Computed values

## Y3PSe2, (10-10) film, ≈14-Å-thick layer, film plane {211} in the underlying cubic frame, outermost Y exchanged for La
HSE results
DOS within ~0.2 eV of EF: 0.308 states/eV per atom